Computed values

Crystal & Space group & Functional & Formation energy [eV/atom] \\
\hline
NaFe2O3 & P21/m & r²SCAN+U & -1.7 \\
Nb$_2$WMo$_8$ & C2/m, monoclinic & r²SCAN & -0.1 \\